nitrogen-vacancy–fluorine complex near the interface of Al2O3-capped Al0.25Ga0.75N(0001), 1.5 Å into the Al0.25Ga0.75N from interface 1, the Ga face, (0001), of Al0.25Ga0.75N against Al2O3 | r²SCAN (remark: one site in one model; the defect moves or rebonds away from this site; a lower state of another sort isn't counted; not checked against measurements) | fluorine binding energy relative to the interstitial 5.1 Å inside Al0.25Ga0.75N, with the Fermi level at the valence band maximum of Al0.25Ga0.75N (positive if bound) 4.10 eV
α-Al2O3 [R-3c], Co on Al's site, charge +1, spin 1/2, about C3 symmetry, nucleus: Al with 6 O at 1.84 to 2.04 Å, 3.57 Å from the atom with the most spin, mean of 3 alike | DD-PBE0 on HSE06 geometries (remark: the isotropic part lacks core polarization) | isotropic component of the aluminum-27 hyperfine interaction 1.95 MHz | axial part b of the aluminum-27 hyperfine interaction (A∥ = A_iso + 2b) 0.56 MHz
H/Si(111) (1 ML, on-top sites), ordered monolayer of the alkene C13H27N (Si-H* + R-CH=CH2 → Si-CH2CH2R*, R = 11-aminoundecyl) | rev-vdW-DF2 (remark: this kind of calculation missed its lab check) | surface density that minimises the energy per adsorbed molecule (3.13, 3.91 and 5.21 compared) 3.91 molecules/nm²
O at the Σ11 (113)[1-10] STGB in fcc Al, interstitial, 1.08 solute atoms per nm² | r2SCAN + Landauer transport (remark: this method missed its lab check on pure metals' clean boundaries; may not be converged) | increase in resistance-area product over the clean boundary 0.035 fΩ m² | RA product 0.382 fΩ m² | mean electron reflection probability 35.4 % | areal Landauer conductance 0.9271 ×10¹⁵ S/m²
amorphous In-Zn oxide (In:Zn = 1:1), O atom (bonded to 2 In and 2 Zn; 2.74 Å from the defect) at an O vacancy holding one H (charge +1; as H on metal; the missing O was bonded to 1 In and 3 Zn; nearest metals In at 1.8 Å, Zn at 2.1 Å, Zn at 2.3 Å, Zn at 3.1 Å and Zn at 3.3 Å) | r²SCAN (remark: such values missed their lab check; a learned potential made the glass; includes a lasting rearrangement of the glass) | ¹⁷O C_Q -0.73 MHz | quadrupolar asymmetry 0.75
an adlayer of P(CH3)3 on Al/Cu-terminated η2-CuAl(001) (axes b < c < a), 1.23 nm² cell | r2SCAN+rVV10//rev-vdW-DF2 (remark: not checked against measurements) | E_ads per adsorbate at 0.8 nm⁻² (average, negative = bound) -1.52 eV | E_ads per adsorbate at 1.6 nm⁻² (average, negative = bound) -1.45 eV | E_ads per adsorbate at 2.4 nm⁻² (average, negative = bound) -1.35 eV | E_ads per adsorbate at 3.2 nm⁻² (average, negative = bound) -1.16 eV
transition state of the gas-phase protolysis Rh(EtCp)(chd) + CH3OH → Rh(CH3O)(chd) + EtCpH, singlet path; EtCpH: 1-ethylcyclopentadiene, chd: 1,3-cyclohexadiene | ωB97X-D3(BJ) | bond-forming H···C distance 1.24 Å | H–C Mayer bond order (forming bond) 0.65
bare Au(111), ordered monolayer of the phosphonic acid C7H9O3P (R-PO(OH)2 → RPO3H* + ½ H2, R = benzyl) | r2SCAN+rVV10 on rev-vdW-DF2 geometries (remark: not checked against measurements; without the herringbone reconstruction; a small difference, which magnifies errors) | reaction energy per additional molecule as coverage goes from 3.43 to 3.92 nm⁻² (negative if favourable) -0.3 eV | reaction energy per additional molecule as coverage goes from 3.92 to 4.58 nm⁻² (negative if favourable) -0.8 eV
cubic metallic rhodium [Fm-3m], in shear on (110) along [1-10], other stresses relaxed | r²SCAN (remark: run without spin, though a magnetic state lies lower at the highest stress; past the first instability in r2SCAN) | strain perpendicular to the slip plane at a shear strain of 17.5% -0.2 % | strain perpendicular to the slip plane at a shear strain of 21% -0.5 % | strain perpendicular to the slip plane at a shear strain of 22.5% -0.7 % | strain perpendicular to the slip plane at a shear strain of 24.5% -1.0 % | strain perpendicular to the slip plane at a shear strain of 28% -2.5 %
gallium mononitride, Rh in an interstitial position, charge +1, spin 1, about C3v symmetry, nucleus: N with 4 Ga at 1.94 to 2.05 Å and 1 Rh at 2.42 Å, 2.42 Å from the atom with the most spin, mean of 3 alike | r2SCAN on HSE06 geometries (remark: in a test radical the isotropic part was over 25% off the all-electron value) | ¹⁴N isotropic hyperfine coupling constant 20.5 MHz | ¹⁴N anisotropic hyperfine constant b (A∥ = a + 2b) 2.43 MHz
hexagonal elemental ruthenium [P63/mmc], in shear on (10-11) along [-12-10], other stresses relaxed | r²SCAN (remark: past the first instability in r2SCAN) | lowest phonon frequency at 14% shear strain (small-supercell wavevectors, translational modes excluded, negative if imaginary) -2.27 THz | lowest phonon frequency at 17.5% shear strain (small-supercell wavevectors, translational modes excluded, negative if imaginary) -3.61 THz
breaking by water, helped by H3PO4, of the Si-Si bond of an edge SiF2-Si on a ten-atom silicon cage capped with H (a (100)-face cluster model of silicon), in aqueous solution, 3 further explicit waters, etchant at 1 mol/L, associative path | r2SCAN-D4/SMD//B3LYP-D4 (remark: this method missed its lab check) | G_rel of the reactant complex (RC) at 25 °C, with the infinitely separated reactants set to zero 30.8 kJ/mol | free energy of TS1 with respect to the isolated reactants at 25 °C (Si–O formation with 2 H transfers) 55.1 kJ/mol | Gibbs free energy change for forming the intermediate adduct from the separated reactants at 25 °C 32.5 kJ/mol | relative Gibbs energy of TS2 at 25 °C (Si-Si bond cleavage and 2 H transfers, separated reactants = 0) 78.8 kJ/mol | relative Gibbs energy of the post-reaction complex (25 °C, separated reactants as zero) -67.0 kJ/mol
the reaction Ti(N(CH3)2)2Cl2* → Ti(N(CH3)2)Cl2* + N(CH3)2* on Al-terminated γ-TiAl(110) precovered with 7.3 Cl per nm², 1.37 nm² cell | harmonic transition-state theory on RPBE//rev-vdW-DF2 (remark: the surface itself rearranges; the layer rearranges into a lower form than its reference; the layer has a lower arrangement that the search missed; counts from the reactant's rearranged layer; the top may be too high, as its layer is in a higher form than the reactant's; the search may have missed a lower arrangement of the layer; may include a further rebuilding of the surface; the layer is metastable; may be too fast, as any rise to the separated fragments isn't counted; the reactant is unbound in this method, so this means little) | log10 of the forward rate constant in s⁻¹ at 200 °C -20.8 | log10 of the forward rate constant in s⁻¹ at 300 °C -15.6 | log10 of the forward rate constant in s⁻¹ at 400 °C -11.9
4-atom Re nanocluster on a bare rutile TiO2(110) support, lowest form found, unreacted with the surface | HSE06+D3(BJ)//r2SCAN+rVV10 (remark: the same calculation in r2SCAN+rVV10 missed its lab check; rests on an intact structure that is metastable against reacting with the surface; the program warned about an electronic state; depends on the slab's thickness) | energy gain per atom on clustering of isolated adatoms (positive if clustering is favorable) 2.57 eV | Eb = (E_slab + n E_atom − E_cluster/slab)/n 4.44 eV | splitting energy into 2-atom + 2-atom adsorbed clusters 2.53 eV
amorphous indium zinc oxide (1:2 In:Zn) with one O replaced by N, charge -1, as a nitride ion, with N bonded to Zn at 1.93 Å, In at 2.14 Å, In at 2.18 Å, In at 2.20 Å | r²SCAN (remark: a learned potential made the glass) | highest harmonic LVM wavenumber of the defect in a rigid host 618 cm⁻¹ | Bader charge q_Bader of that N -1.55 e
C substituting for O, with H added, near the a-Al2O3/a-InGaZnO4 interface, 0.1 Å into the amorphous InGaZnO4 from interface 2 | HSE (remark: one site in one model; one charge is only metastable; the glass itself may hold the carrier; the passivant doesn't stay bonded at the defect; includes a wider rearrangement of the stack; an unsure charge correction; its depth differs with its charge; this method missed its lab check) | ε(+5/+4) − E_VBM, a-InGaZnO4 3.36 eV
the gas-phase protolysis Ga(C2H5)2F + HF → Ga(C2H5)F2 + C2H6 | transition-state theory with Eckart tunneling on PBE0-D3(BJ)//ωB97X-D3(BJ) (remark: the same calculation in ωB97M-V missed its lab check on rates) | decadic logarithm of the reaction rate constant in cm³ per molecule per second at 100 °C in the high-pressure limit -16.0 | decadic logarithm of the reaction rate constant in cm³ per molecule per second at 200 °C in the high-pressure limit -15.4 | decadic logarithm of the reaction rate constant in cm³ per molecule per second at 300 °C in the high-pressure limit -15.0 | decadic logarithm of the reaction rate constant in cm³ per molecule per second at 400 °C in the high-pressure limit -14.6
OH/H-terminated AlN(10-10) (one OH on each top-layer Al, one H on each top-layer N), B atom (bonded to 3 Cl, and to O of the surface) of intact adsorbed BCl3, coverage 1.08 per nm² | r2SCAN+rVV10 (remark: the surface is metastable, as it has a lower form; a bond of the surface opens) | shortest B–Cl bond length 1.89 Å | longest B–Cl bond length 1.92 Å | B(adsorbate)-O(surface) bond distance 1.37 Å | vertical distance above the highest heavy atom of the adsorbate-free surface 1.2 Å
gas-phase formation of In(OH)2Cl and HCl from In(OH)Cl2 and H2O by protonolysis | collision-limit rate theory on ωB97M-V//ωB97X-D3(BJ) (remark: this method missed its lab check on rates; no saddle was found, and the real rate may be far lower) | log₁₀ of an upper limit to the reaction efficiency per collision at 100 °C in the high-pressure limit -11.8 | log₁₀ of an upper limit to the reaction efficiency per collision at 200 °C in the high-pressure limit -9.4 | log₁₀ of an upper limit to the reaction efficiency per collision at 300 °C in the high-pressure limit -7.8 | log₁₀ of an upper limit to the reaction efficiency per collision at 400 °C in the high-pressure limit -6.7
Cl elimination from adsorbed Al(CH3)2Cl to adsorbed Al(CH3)2 on Al-terminated RuAl(100) carrying 3.1 Cp/nm², 1.61 nm² cell | harmonic transition-state theory on optB88-vdW//rev-vdW-DF2 (remark: the same calculation in rev-vdW-DF2 missed its lab check on clean surfaces' barriers; the barrier may be far too high, as the top wasn't joined to the reactant; no saddle, as the path falls straight to the products; may be too fast, as any rise to the separated fragments isn't counted) | log10 of the forward rate constant in s⁻¹ at 200 °C 2.1 | log10 of the forward rate constant in s⁻¹ at 300 °C 3.4 | log10 of the forward rate constant in s⁻¹ at 400 °C 4.3
the gas-phase ligand exchange Pt(CH3)F5 + Al(CH3)3 → Pt(CH3)2F4 + Al(CH3)2F | ωB97M-V//ωB97X-D3(BJ) (remark: not checked against measurements; a species has a lower, rearranged form; a lower saddle may exist; strong spin-orbit coupling is left out; a species is a high-lying triplet, not what would really form) | Δ‡H at 298 K (triplet PES, referenced to separated reactants) -321.6 kJ/mol
2H-phase WSe2 (P63/mmc) with 4.17% Sn-for-W substitution (dopant concentration 6.7×10²⁰ cm⁻³), bulk layered crystal, periodic array of neutral dopants, at the undoped r2SCAN+rVV10 lattice, site symmetry -6m2, no spin-orbit coupling | LAK on r2SCAN+rVV10 geometries (remark: not checked against measurements; another form is close in energy, and other methods may prefer it) | net magnetic moment per dopant 2 μ_B | Sn local moment 0.01 μ_B | magnetic moment on the nearest neighbors of Sn 0.03 μ_B
4H-carborundum, defect pair of a Si monovacancy and B replacing C, on the hexagonal site of Si and the quasi-cubic site of C, net spin 1 μB at charge 0 and 2 μB at charge -1, in a metastable form at charge 0 | r²SCAN (remark: the same atoms are lower as another defect; may be a broken-symmetry spin state; such values missed their lab check) | energy released on relaxing charge state 0 from the equilibrium geometry of charge state -1 to its own 0.22 eV | Huang–Rhys S of the final charge state 0 after a vertical transition at the geometry of charge state -1 3.7 | effective vibrational quantum ħΩ at charge 0 along the generalized coordinate Q between charge states 0 and -1 44 meV | energy released on relaxing charge state -1 from the equilibrium geometry of charge state 0 to its own 0.23 eV | Huang–Rhys S of the final charge state -1 after a vertical transition at the geometry of charge state 0 4.0 | effective vibrational quantum ħΩ at charge -1 along the generalized coordinate Q between charge states 0 and -1 45 meV
clean InP(110), reaction AsH3(g) → AsH2* + H* (dissociative adsorption; AsH2 goes to the In atom and H to the P atom) at two top atoms that face each other across a trough (bare In and bare P), 1.47 nm² cell | r2SCAN+rVV10 (remark: charges from the smooth valence density) | total atomic charge from Bader analysis of the atoms that came from the gas, at the TS -0.08 e | total Bader charge of the atoms that came from the gas, with the products adsorbed -0.70 e